Computed values

formula & symmetry & case & method & formation energy [eV] \\
\hline
InPdGd & Pnma & neutral vacant Pd site (VPd), at the Pd-rich extreme & r²SCAN & 2.09 \\
InCdSbTe & Pmm2 & neutral vacant Cd site (VCd), at the Cd-rich extreme & r2SCAN+rVV10 & 1.71 \\
AlPdTh & P$\bar{6}$2m & neutral vacant Th site (VTh), at the Th-rich extreme & r²SCAN & 3.11 \\
Zr4SiC3 & P63/mmc & neutral C vacancy, C-rich & r²SCAN & 2.04 \\
Zr$_{2}$Ba$_{3}$O$_{7}$ & I4/mmm & neutral vacant Zr site (VZr), at the Zr-rich extreme & r²SCAN & 15.55 \\
BeCu$_{2}$GeSe$_{4}$ & I$\bar{4}$ & neutral vacant Se site (VSe), at the Se-rich extreme & r²SCAN & 2.28 \\
Ag$_{9}$Mg$_{2}$Ba & I4$_{1}$/amd & neutral vacant Mg site (VMg), at the Mg-rich extreme & r²SCAN & 0.96 \\
zinc-blende ZnSe & F$\bar{4}$3m & neutral vacant Se site (VSe), at the Se-rich extreme & r2SCAN+rVV10 & 3.97 \\
BaMnCO$_{3}$F$_{2}$ & P6$_{3}$/m & neutral vacant O site (VO), at the O-rich extreme & r2SCAN+U & 4.76 \\
barium triselenide & P$\bar{4}$2$_{1}$m & neutral vacant Se site (VSe), at the Se-rich extreme & r2SCAN+rVV10 & 0.95 \\
Ca$_{5}$Ge$_{3}$O$_{11}$ & C2/m & neutral vacant O site (VO), at the O-rich extreme & HSE & 3.43 \\
NaGaTe2 & I4/mcm & neutral Ga vacancy, Ga-rich & r2SCAN+rVV10 & 2.91 \\
ScMg$_{2}$SbO$_{6}$ & R3 & neutral vacant Sc site (VSc), at the Sc-rich extreme & r2SCAN+rVV10 & 14.65 \\
Ga2TeS2 & I41md & neutral S vacancy, S-rich & r2SCAN+rVV10 & 2.64 \\
Mg3Ni3MnO8 & R-3m & neutral Ni vacancy, Ni-rich & r2SCAN+U & 4.49 \\
Ag$_{3}$RbTe$_{2}$ & C2/m & neutral vacant Te site (VTe), at the Te-rich extreme & r2SCAN+rVV10 & 1.74 \\
Ni6GeO8 & Fm-3m & neutral O vacancy, O-rich & r2SCAN+U & 4.67 \\
monoclinic IrSrO$_{3}$ & - & neutral vacant O site (VO), at the O-rich extreme & GGA-PBEsol & 2.92 \\
HfTi3C4 & Pm-3m & neutral C vacancy, C-rich & r²SCAN & 0.44 \\
BiNaTe$_{2}$ & R$\bar{3}$m & neutral vacant Te site (VTe), at the Te-rich extreme & r2SCAN+rVV10 & 2.18 \\
K2In7Bi & P4mm & neutral In vacancy, In-rich & r2SCAN+rVV10 & 0.43 \\
defect chalcopyrite mercury gallium telluride & - & neutral vacant Te site (VTe), at the Te-rich extreme & r2SCAN+rVV10 & 1.95 \\
BaBS$_{3}$ & P2$_{1}$/c & neutral vacant B site (VB), at the B-rich extreme & r²SCAN & 2.73 \\
Al$_{4}$Hf$_{3}$C$_{6}$ & R$\bar{3}$m & neutral vacant C site (VC), at the C-rich extreme & r²SCAN & 0.11 \\
Sc$_{6}$AsSe$_{3}$ & P2$_{1}$/m & neutral vacant Se site (VSe), at the Se-rich extreme & r²SCAN & 3.71 \\
Rh$_{7}$Sc$_{4}$Ge$_{6}$ & Im$\bar{3}$m & neutral vacant Rh site (VRh), at the Rh-rich extreme & r²SCAN & 2.20 \\
spinel sodium molybdate & - & neutral vacant O site (VO), at the O-rich extreme & HSE & 4.91 \\
TaMnO$_{4}$ & P$\bar{1}$ & neutral vacant O site (VO), at the O-rich extreme & r2SCANh & 3.61 \\
Zn$_{2}$MgS$_{3}$ & Cmc2$_{1}$ & neutral vacant Zn site (VZn), at the Zn-rich extreme & r2SCAN+rVV10 & 4.73 \\
ZnCu$_{2}$SiTe$_{2}$Se$_{2}$ & C2 & neutral vacant Zn site (VZn), at the Zn-rich extreme & r2SCAN+rVV10 & 1.20 \\
magnesium zirconate & R$\bar{3}$ & neutral vacant Mg site (VMg), at the Mg-rich extreme & r²SCAN & 9.46 \\
AgInW2O8 & P2/c & neutral O vacancy, O-rich & r²SCAN & 4.30 \\